Simulation summary

Zn2SeTe(0 1 0) surface in #8, 4.1 Å thick film / HISS / theoretical lowest direct band-gap energy E_dir 3.648 eV; vs lab value: bulk ZnSe0.5Te0.5 (alloy, F-43m): band gap = 2.3 eV
Cu2ZnSiS3Se in #8 / HSE06 hybrid DFT / theoretical lowest direct band-gap energy E_dir 2.255 eV / orientationally averaged effective hole mass (harmonic average) 0.559 m0